Computed values

Compound	Symmetry	Case	Functional	Remark	E$_{surf}$ [J/m2]
Hg$_{2}$CdS$_{3}$	C2	(110) surface	DFT-r2SCAN	may be polar	0.3